Formula	Case	Method	Remark	Mean length of the stretching bonds [Å]	Cartesian force constant between the bond's two atoms (along the bond) [eV/Å²]
a-SiO$_2$ surface at a coverage of 4.1 OH/nm²	band of the Si-O stretch of OH bonded to Hf and Si (one mode per cell) at the reacting site before the step O-H* + O-HfI3* → (O)2HfI2* + HI (earlier: HfI4 binds at O-H and loses I as HI), lateral cell size 1.5 nm²	r2SCAN+rVV10	one small patch, and a learned potential made the glass	1.659	20.7